Simulation summary

[LAK] HfGe (hafnium germanide) (space group Fm-3m): density of states within about 0.4 eV of the Fermi energy = 0.218 states/eV per atom